DFT results

With transition-state theory on RPBE with r2SCAN+rVV10's prefactor, we obtain for a single Ti atom adsorbed on Cu(110) (remark: the same calculation in r2SCAN+rVV10 missed its lab check on barriers; the adatom is metastable, as it's lower once it enters or rearranges the surface) a rate per path of hopping in the second easiest direction (25 °C) of 7.9e-13 s⁻¹, a rate per path of hopping in the second easiest direction (100 °C) of 7.5e-08 s⁻¹, a rate per path of hopping in the second easiest direction (250 °C) of 0.036 s⁻¹ and a rate per path of hopping in the second easiest direction (400 °C) of 51 s⁻¹. With transition-state theory on r2SCAN+rVV10 with PBEsol's prefactor, we obtain for a single Ru atom adsorbed on Rh(110) (remark: this method missed its lab check on barriers; functionals disagree on its spin; the slab's magnetism may be an artefact) a rate per path of hopping in the second easiest direction (25 °C) of 8e-17 s⁻¹, a rate per path of hopping in the second easiest direction (100 °C) of 3.9e-11 s⁻¹, a rate per path of hopping in the second easiest direction (250 °C) of 0.00012 s⁻¹ and a rate per path of hopping in the second easiest direction (400 °C) of 0.45 s⁻¹. Calculations on a single Zn adatom on clean GaN(10-10) with transition-state theory on r2SCAN+rVV10 (remark: this method missed its lab check on barriers) yield a rate per path of hopping in the second easiest direction (25 °C) of 0.0099 s⁻¹, a rate per path of hopping in the second easiest direction (100 °C) of 13 s⁻¹, a rate per path of hopping in the second easiest direction (250 °C) of 47000 s⁻¹ and a rate per path of hopping in the second easiest direction (400 °C) of 4.5e+06 s⁻¹. Calculations on one Mo atom adsorbed on bare NiSi(010) (Pnma, b < a and b < c) with transition-state theory on rev-vdW-DF2 with r2SCAN+rVV10's prefactor (remark: the same calculation in r2SCAN+rVV10 missed its lab check on barriers; probably depends on the cell's size; the thin slab distorts; the surface is metastable, as it has a lower form) yield a rate per path of hopping in the second easiest direction (25 °C) of 3.2e-38 s⁻¹, a rate per path of hopping in the second easiest direction (100 °C) of 5e-28 s⁻¹, a rate per path of hopping in the second easiest direction (250 °C) of 2e-16 s⁻¹ and a rate per path of hopping in the second easiest direction (400 °C) of 5.6e-10 s⁻¹. Calculations on a single Ru atom adsorbed on Mo(100) with transition-state theory on r2SCAN+rVV10 with PBEsol's prefactor (remark: this method missed its lab check on barriers; the slab's magnetism may be an artefact) yield a rate per path of hopping in the second easiest direction (25 °C) of 9.1e-11 s⁻¹, a rate per path of hopping in the second easiest direction (100 °C) of 2.8e-06 s⁻¹, a rate per path of hopping in the second easiest direction (250 °C) of 0.36 s⁻¹ and a rate per path of hopping in the second easiest direction (400 °C) of 250 s⁻¹. Calculations on N/β-Mo2N(001) (single adatom, clean surface) with transition-state theory on r2SCAN+rVV10 with rev-vdW-DF2's prefactor (remark: this method missed its lab check on barriers; the slab's magnetism may be an artefact) yield a rate per path of hopping in the second easiest direction (25 °C) of 1.8e-27 s⁻¹, a rate per path of hopping in the second easiest direction (100 °C) of 1.5e-19 s⁻¹, a rate per path of hopping in the second easiest direction (250 °C) of 1.5e-10 s⁻¹ and a rate per path of hopping in the second easiest direction (400 °C) of 1.5e-05 s⁻¹. Calculations on an W monomer on W(211) with transition-state theory on PBEsol (remark: the same calculation in r2SCAN+rVV10 missed its lab check on barriers) yield a rate per path of hopping in the second easiest direction (25 °C) of 4.5e-43 s⁻¹, a rate per path of hopping in the second easiest direction (100 °C) of 4.4e-32 s⁻¹, a rate per path of hopping in the second easiest direction (250 °C) of 1.5e-19 s⁻¹ and a rate per path of hopping in the second easiest direction (400 °C) of 1.3e-12 s⁻¹. Calculations on a single Mo atom adsorbed on Ag(110) with transition-state theory on PBEsol with r2SCAN+rVV10's prefactor (remark: the same calculation in r2SCAN+rVV10 missed its lab check on barriers; the adatom is metastable, as it's lower once it enters or rearranges the surface) yield a rate per path of hopping in the second easiest direction (25 °C) of 5e-11 s⁻¹, a rate per path of hopping in the second easiest direction (100 °C) of 1.9e-06 s⁻¹, a rate per path of hopping in the second easiest direction (250 °C) of 0.32 s⁻¹ and a rate per path of hopping in the second easiest direction (400 °C) of 260 s⁻¹. Calculations on a single Ru adatom on bare AlN(10-10) with transition-state theory on HSE06//r2SCAN+rVV10 with r2SCAN+rVV10's prefactor (remark: the same calculation in r2SCAN+rVV10 missed its lab check on barriers; functionals disagree on its spin) yield a rate per path of hopping in the second easiest direction (25 °C) of 1.9e-06 s⁻¹, a rate per path of hopping in the second easiest direction (100 °C) of 0.0076 s⁻¹, a rate per path of hopping in the second easiest direction (250 °C) of 95 s⁻¹ and a rate per path of hopping in the second easiest direction (400 °C) of 18000 s⁻¹. Calculations on a single Cu atom adsorbed on Ir(110) with transition-state theory on PBEsol (remark: the same calculation in r2SCAN+rVV10 missed its lab check on barriers) yield a rate per path of hopping in the second easiest direction (25 °C) of 1.3e-09 s⁻¹, a rate per path of hopping in the second easiest direction (100 °C) of 2.7e-05 s⁻¹, a rate per path of hopping in the second easiest direction (250 °C) of 2.2 s⁻¹ and a rate per path of hopping in the second easiest direction (400 °C) of 1200 s⁻¹. With transition-state theory on r2SCAN+rVV10 with rev-vdW-DF2's prefactor, we obtain for a single Ni adatom on bare tetragonal W2N(001), of the β-Mo2N type (remark: this method missed its lab check on barriers; the adatom is metastable, as it's lower once it enters or rearranges the surface; the slab's magnetism may be an artefact; the surface is metastable, as it has a lower form) a rate per path of hopping in the second easiest direction (25 °C) of 1.3e-07 s⁻¹, a rate per path of hopping in the second easiest direction (100 °C) of 0.00094 s⁻¹, a rate per path of hopping in the second easiest direction (250 °C) of 23 s⁻¹ and a rate per path of hopping in the second easiest direction (400 °C) of 6100 s⁻¹.